Simulation summary

crystal & symmetry & system & theory & result & observed \\
\hline
trigonal Co$_{4}$Pt & P-3m1 & - & r²SCAN & crystallographic density D$_{x}$ 12.03 g/cm3; formation energy with respect to competing phases 142 meV per atom; cohesive energy 4.87 eV per atom; N(E$_{F}$) 0.60 per eV per atom & - \\
tetragonal Ge$_{2}$MnNdPd & I-4m2 & - & r²SCAN & crystallographic density D$_{x}$ 7.92 g/cm3; N(E$_{F}$) 0.315 per eV per atom & - \\
tetragonal CrCsF$_{6}$Ga & P4$_{1}$ & - & r²SCAN+rVV10 & crystallographic density D$_{x}$ 4.35 g/cm3; cohesive energy 4.39 eV per atom & - \\
monoclinic C$_{2}$Ca$_{2}$FeN$_{2}$ & C2/m & - & r²SCAN & crystallographic density D$_{x}$ 3.09 g/cm3; formation energy with respect to competing phases 161 meV per atom; cohesive energy 5.32 eV per atom; N(E$_{F}$) 0.16 per eV per atom & - \\
Hf2Ti2Ag3 & I4/mmm & no spin & r²SCAN & crystallographic density D$_{x}$ 10.00 g/cm3; cohesive energy 4.44 eV per atom; N(E$_{F}$) 0.52 per eV per atom & - \\
orthorhombic B$_{4}$Ir$_{5}$Y$_{2}$ & Fmmm & - & r²SCAN & crystallographic density D$_{x}$ 12.97 g/cm3; formation energy with respect to competing phases -7 meV per atom; cohesive energy 7.06 eV per atom; N(E$_{F}$) 0.28 per eV per atom & - \\
BaSrF4 & P-6 & - & r²SCAN & crystallographic density D$_{x}$ 5.20 g/cm3; formation energy with respect to competing phases 33 meV per atom; cohesive energy 5.40 eV per atom & - \\
EuZrSiO5 & C2/c & - & r²SCAN & crystallographic density D$_{x}$ 5.44 g/cm3; formation energy with respect to competing phases 4 meV per atom; cohesive energy 6.74 eV per atom & - \\
tetragonal GeLi & I4$_{1}$/amd & - & r²SCAN & crystallographic density D$_{x}$ 4.21 g/cm3; formation energy with respect to competing phases 34 meV per atom; cohesive energy 3.00 eV per atom; N(E$_{F}$) 0.20 per eV per atom & GeLi (I41/a): density 3.75 g/cm³ \\
rhombohedral CrLi$_{2}$MoO$_{4}$ & R-3m & - & r²SCAN+U & crystallographic density D$_{x}$ 4.98 g/cm3; formation energy with respect to competing phases 19 meV per atom & - \\
CsCrV2O7 & P2/c, monoclinic & - & r²SCAN+U & crystallographic density D$_{x}$ 4.52 g/cm3; formation energy with respect to competing phases 14 meV per atom & - \\
tetragonal ordered HfSb$_{0.5}$As$_{0.5}$ & P-4m2 & - & r²SCAN & crystallographic density D$_{x}$ 7.69 g/cm3; formation energy with respect to competing phases 744 meV per atom; cohesive energy 4.71 eV per atom; N(E$_{F}$) 0.57 per eV per atom & - \\
monoclinic BaCa$_{2}$F$_{6}$ & C2/c & - & r²SCAN & crystallographic density D$_{x}$ 3.96 g/cm3; formation energy with respect to competing phases 52 meV per atom; cohesive energy 5.45 eV per atom & - \\
pyrite IrS$_{2}$ & - & - & r²SCAN & crystallographic density D$_{x}$ 9.10 g/cm3; formation energy with respect to competing phases 117 meV per atom; cohesive energy 4.75 eV per atom; N(E$_{F}$) 0.45 per eV per atom & IrS2 (Pnma): density 8.43 g/cm³ (300 K), cohesive energy 4.77 eV per atom \\
tetragonal Al$_{2}$CuTi & P4/mmm & - & r²SCAN & crystallographic density D$_{x}$ 4.75 g/cm3; formation energy with respect to competing phases -8 meV per atom; cohesive energy 4.35 eV per atom; N(E$_{F}$) 0.43 per eV per atom & - \\
orthorhombic CrMnRbSe$_{2}$ & Cccm & - & r²SCAN & crystallographic density D$_{x}$ 4.66 g/cm3; formation energy with respect to competing phases 32 meV per atom; cohesive energy 3.49 eV per atom & - \\